[rev-vdW-DF2//r2SCAN+rVV10] a-SiO2 (4.1 OH/nm²), tetrakis(dimethylamido)hafnium adsorbed on a full inhibitor layer of (dimethylamino)dimethyl(octyl)silane (bound by SiMe2(nOct)(NMe2) + H* → SiC10H23* + C2H7N; 2.8 per nm²), less one molecule per cell,, surface cell area 1.45 nm² (remark: not checked against measurements; a better pose may have been missed; one patch of a glass that a learned potential made; the reference layer relaxed to a lower form; the slab has a lower form): molecular adsorption energy (negative if bound) = -0.76 eV
[transition-state theory on rev-vdW-DF2//r2SCAN+rVV10] clean C54-TiSi2(001) surface, reaction Hf(NMe2)4 → C8H23HfN4* + H* (by C-H scission; Hf(NMe2)4 = tetrakis(dimethylamido)hafnium) at a full inhibitor layer of aniline (bound by aniline → C6H6N* + H*; 4.5 per nm²), 1.57 nm² supercell, gas pressure 10 Pa (remark: not checked against measurements; a higher saddle may lie on the way; the inhibitors move aside, over an unknown barrier; the slab has a lower form; with estimated vibrations): log10 of the first-order rate constant for reaction of the adsorbed species, in s⁻¹, at 250 °C = -18.1, lg(k_rev/s⁻¹), T = 250 °C = 3.6, log10 of the reaction probability per impingement at T = 250 °C = -33.1
[optB88-vdW//r2SCAN+rVV10] clean (110) surface of tungsten, reaction Hf(NMe2)4 → C8H23HfN4* + H* (by C-H scission; Hf(NMe2)4 = tetrakis(dimethylamido)hafnium) at a full inhibitor layer of (tert-butyl)(dimethylamino)dimethylsilane (bound by SiMe2(tBu)(NMe2) → SiC8H20N* + ½ H2; 2.0 per nm²), surface cell area 1.48 nm² (remark: not checked against measurements; a product has no bond to the surface, and might desorb; the inhibitors move aside, over an unknown barrier): reaction energy before product desorption, relative to the separated reactants = 1.20 eV
[optB88-vdW//r2SCAN+rVV10] a-HfO2 (6.7 OH/nm²), (cyclopentadienyl)tris(dimethylamido)hafnium adsorbed on a full inhibitor layer of octylphosphonic acid (bound by OctPO3H2 + OH* → PC8H17O3* + H* + H2O; 5.0 per nm²), less one molecule per cell,, surface cell area 1.19 nm² (remark: not checked against measurements; one patch of a glass that a learned potential made; the reference layer relaxed to a lower form): molecular adsorption energy (negative if bound) = -1.10 eV
[rev-vdW-DF2//r2SCAN+rVV10] clean TiN(100), reaction MoO2(acac)2 → C10H13MoO6* + H* (by C-H scission, on the surface's metal atoms; MoO2(acac)2 = bis(acetylacetonato)dioxomolybdenum) at a full inhibitor layer of aniline (bound by aniline → C6H6N* + ½ H2; 4.5 per nm²), less one molecule per cell,, surface cell area 1.78 nm² (remark: not checked against measurements; from a constrained structure, not a true saddle; other bonds change too): transition-state energy relative to the separated reactants = 0.41 eV, shift of the transition-state energy by the inhibitor, inhibited less uninhibited surface, each at its best site = 3.80 eV
[r2SCAN+rVV10] hydroxylated m-ZrO2(-111), bridging OH coverage 4.5 nm⁻², reaction O-H* + MoO2(acac)2 → O-MoO(OH)(acac)2* (MoO2(acac)2 = bis(acetylacetonato)dioxomolybdenum), surface cell area 1.33 nm² (remark: not checked against measurements; other bonds change too): adsorbed-product state energy with respect to the isolated reactants (with annealing of the surface) = -2.03 eV
[transition-state theory on rev-vdW-DF2//r2SCAN+rVV10] bare a-Al2O3, reaction [C6H5N]H* + Ru(EtCp)2 → [C6H5N]Ru(EtCp)* + EtCpH (Ru(EtCp)2 = bis(ethylcyclopentadienyl)ruthenium) at a full inhibitor layer of aniline (bound by aniline → C6H6N* + H*; 2.7 per nm²), less one molecule per cell,, 1.11 nm² supercell, gas pressure 10 Pa (remark: not checked against measurements; crowded by its periodic images; one patch of a glass that a learned potential made; with estimated vibrations): Arrhenius activation energy referenced to the adsorbed state at 250 °C = 3.59 eV, log10 of the first-order rate constant for reaction of the adsorbed species, in s⁻¹, at 250 °C = -20.9
[optB88-vdW//r2SCAN+rVV10] Cu(100), with half a layer of Cl in fourfold hollows (c(2×2)), reaction MoO2Cl2 → MoOCl2* + O*, 1.01 nm² cell (remark: r2SCAN+rVV10 missed its lab check on barriers): barrier height measured from the adsorbed state = 2.12 eV, transition-state energy relative to the separated reactants = 1.64 eV
[r2SCAN+rVV10] bare Pt(111), reaction Ru(tmm)(CO)3 → C7H5O3Ru* + H* (by C-H scission; Ru(tmm)(CO)3 = tricarbonyl(trimethylenemethane)ruthenium) at a full inhibitor layer of acetic acid (bound by AcOH → C2H3O2* + ½ H2; 7.2 per nm²), less one molecule per cell,, 1.67 nm² cell: q_B(reacting C, TS) from Bader charge analysis = -0.18 e, q_B(reacting H, TS) from Bader charge analysis = 0.10 e
[rev-vdW-DF2//r2SCAN+rVV10] β-Si3N4(0001) with mixed OH/NH termination (6.0 and 6.0 groups per nm², respectively), reaction Ru(C6H6)(chd) → Ru(C6H6)* + chd (Ru(C6H6)(chd) = (benzene)(1,3-cyclohexadiene)ruthenium), surface cell area 1.50 nm² (remark: r2SCAN+rVV10 missed its lab check on barriers; a higher saddle may lie on the way; a lower path may exist; a structure isn't fully relaxed; the saddle covers only part of the step; the saddle may be that of another motion; the slab has a lower form): barrier height measured from the adsorbed state = 3.60 eV, transition-state energy relative to the separated reactants = 2.98 eV
[rev-vdW-DF2//r2SCAN+rVV10] wurtzite CoO(0001) with 5.7 bridging OH per nm² (a model of native cobalt oxide), reaction O-H* + Ru(tmm)(CO)3 → O-Ru(CO)3(tmm·H)* (Ru(tmm)(CO)3 = tricarbonyl(trimethylenemethane)ruthenium) at a full inhibitor layer of aniline (bound by aniline + OH* → C6H6N* + H2O; 3.6 per nm²), less one molecule per cell,, surface cell area 1.40 nm² (remark: not checked against measurements; its electronic state is in doubt; other bonds change too; this method nearly closes the oxide's gap): reaction energy before product desorption, relative to the separated reactants = 0.15 eV
[transition-state theory on r2SCAN+rVV10] amorphous MoO3 surface bearing 4.1 OH groups per square nanometer, a model of the native oxide on Mo metal, reaction C6H11* + H2O → C6H12O + H* at a full inhibitor layer of 3-hexyne (bound by hexyne + H* → C6H11*; 2.7 per nm²), 1.46 nm² supercell, gas pressure 10 Pa (remark: this method missed its lab check on layers' densities and losses; a higher saddle may lie on the way; an unconfirmed saddle; one patch of a glass that a learned potential made; with estimated vibrations): log10(ν / s⁻¹) of the reaction out of the adsorbed state at 250 °C = 13.2, log10 of the first-order rate constant for reaction of the adsorbed species, in s⁻¹, at 250 °C = -4.7
[transition-state theory on optB88-vdW//r2SCAN+rVV10] clean (0001) surface of ruthenium, reaction Mn(EtCp)2 → C14H17Mn* + H* (by C-H scission; Mn(EtCp)2 = bis(ethylcyclopentadienyl)manganese), 1.01 nm² supercell, gas pressure 10 Pa (remark: r2SCAN+rVV10 missed its lab check on sticking probabilities; crowded by its periodic images; other bonds change too): lg(k_rev/s⁻¹), T = 250 °C = 5.1
[transition-state theory on HSE06-D3(BJ)//r2SCAN+rVV10] OH-functionalized 4H-SiC(0001) with one group on each top-layer Si atom, reaction O-H* + Hf(MeCp)2Me(OMe) → O-Hf(MeCp)2Me* + MeOH (Hf(MeCp)2Me(OMe) = methoxo(methyl)bis(methylcyclopentadienyl)hafnium), 0.98 nm² supercell, gas pressure 10 Pa (remark: r2SCAN+rVV10 missed its lab check on sticking probabilities; on the hexagonally stacked one of this polytype's two terraces; with estimated vibrations): log10 of the first-order rate constant for reaction of the adsorbed species, in s⁻¹, at 250 °C = -5.8
[HSE06-D3(BJ)//r2SCAN+rVV10] Si(100)-(2×1):Cl with one Cl per dimer atom, reaction MoCl5 → MoCl4* + Cl* (opening one of the surface's Si-Si bonds), surface cell area 1.18 nm² (remark: r2SCAN+rVV10 missed its lab check on barriers; a spin crossing wasn't calculated): barrier height measured from the adsorbed state = 1.41 eV, transition-state energy relative to the separated reactants = 0.90 eV
[r2SCAN+rVV10] bare TaN(100) (cubic, distorted), reaction Ru(EtCp)(dmpd) → C14H19Ru* + H* (by C-H scission, on the surface's metal atoms; Ru(EtCp)(dmpd) = (2,4-dimethylpentadienyl)(ethylcyclopentadienyl)ruthenium), surface cell area 1.54 nm² (remark: this method missed its lab check on barriers; a higher saddle may lie on the way; a structure isn't fully relaxed; its electronic state is in doubt; other bonds change too; the ideal slab's distortion is peculiar to this cell): transition-state energy relative to the separated reactants = -1.80 eV